Computed values

Crystal	System	Functional	Remark	Result
substitutional Ir on a top-layer Si site of the Si/Ti-terminated C54 TiSi$_{2}$(131) surface	a < b < c setting	rev-vdW-DF2	metastable, as a structure with a displaced host atom lies lower	perpendicular height of iridium measured from the outermost atoms of the clean surface -0.06 Å; Δr(Ir) relative to the lattice site 0.25 Å; d$_{min}$(Ir–Ti) 2.52 Å; d$_{min}$(Ir–Si) 2.56 Å; AIM atomic charge q_Ir -1.23 e; maximum host-atom displacement Δr$_{max}$ 0.20 Å
WSi$_{2}$(112) (tetragonal, Si termination) with Ir on one top-plane Si site	optimized geometry has Ir off its nominal site	rev-vdW-DF2	metastable, as the impurity lies over 1 eV lower away from the site	perpendicular height of iridium measured from the outermost atoms of the clean surface -0.42 Å; Δr(Ir) relative to the lattice site 0.99 Å; d$_{min}$(Ir–Si) 2.29 Å; d$_{min}$(Ir–W) 2.59 Å; AIM atomic charge q_Ir -1.51 e; maximum host-atom displacement Δr$_{max}$ 0.52 Å